Simulation summary

[PBEsol] Ba₂BeAs₂ in Cmc2₁: DOS near EF (about ±0.4 eV) = 0.168 states/eV per atom, maximum phonon frequency at Γ (simulation cell) = 499.1 cm⁻¹